Formula	Symmetry	Functional	K/G	Compressional wave velocity [km s⁻¹]	S-wave velocity VS [km s⁻¹]	Mean acoustic wave velocity [km s⁻¹]	T_Debye [K]	Minimal lattice thermal conductivity (k_min) [W/(m K)]
Cd(C2H6OS)2(SCN)2	P-1	r²SCAN+rVV10	2.25	3.50	1.85	2.07	270	0.77